Task: estimate the LAK on r2SCAN geometries result for a Zn atom (bonded to 3 O; to 4 O without the defect; 3.80 Å from the defect) at an O vacancy holding two H (charge 0; as two H on metals; the missing O was bonded to 1 In, 1 Ga and 1 Zn; nearest metals Ga at 1.9 Å, Zn at 2.3 Å, In at 2.5 Å, Ga at 2.8 Å and Ga at 3.1 Å) in amorphous InGaZnO₄ (remark: such values missed their lab check; a learned potential made the glass; includes a lasting rearrangement of the glass).
Answer: nuclear quadrupole coupling constant C_Q of ⁶⁷Zn 56.4 MHz

Q: What does LAK on r2SCAN geometries give for a Zn atom (bonded to 4 O at 1.91 to 2.12 Å) in amorphous Ga-Zn oxide (Ga:Zn = 1:5) (defect-free, quenched sample 2) (remark: such values missed their lab check; a learned potential made the glass)?
A: The nuclear quadrupole coupling constant C_Q of ⁶⁷Zn is -23.6 MHz.